Mn3Co4Ge (I4/mmm), +1.6% biaxial strain in the (100) plane
functional: PBEsol+DMFT
largest local d moment surviving at long times in the paramagnet: 3.408 μ_B
largest unscreened (instantaneous) d-shell local moment: 3.590 μ_B

PdSnSb2 (Cmmm)
functional: PBEsol+DMFT
largest local d moment surviving at long times in the paramagnet: 0.018 μ_B
largest unscreened (instantaneous) d-shell local moment: 0.723 μ_B
quasiparticle mass renormalisation: 1.005

Ti3Pt2Au (P4/mmm)
functional: PBEsol+DMFT
largest local d moment surviving at long times in the paramagnet: 0.295 μ_B
largest unscreened (instantaneous) d-shell local moment: 1.642 μ_B
quasiparticle mass renormalisation: 1.227

W₃Ti (Immm, no. 71)
functional: PBEsol+DMFT
largest local d moment surviving at long times in the paramagnet: 0.104 μ_B
largest unscreened (instantaneous) d-shell local moment: 1.584 μ_B
quasiparticle mass renormalisation: 1.050